DFT results

Q: What does rev-vdW-DF2 give for SnPtS2Se2 in P3m1?
A: The volume is 22.0 Å³/atom.

Q: What does GFN1-xTB (tight binding) give for ZrSe3 in P2_1/m, No. 11 ([010] axis strained uniaxially by -1%)?
A: The energy relative to the unstrained cell is 0.673 meV/atom and the uniaxial stress, positive in tension is -0.952 GPa.

Task: estimate the GGA-PBEsol result for Sr2Cd4TlIn in R-3m, No. 166.
Answer: density 7.607 g/cm³, mean distance to the nearest neighbour 3.202 Å, lattice constant a 5.258 Å and mean distance from the Cd site to its first shell of neighbours 3.354 Å

Task: estimate the PBE+U result for NaCrNbO5 in C2/c, No. 15.
Answer: lattice constant a 7.077 Å, lattice constant b 9.115 Å, lattice constant c 7.559 Å and β of the conventional cell 115.3 °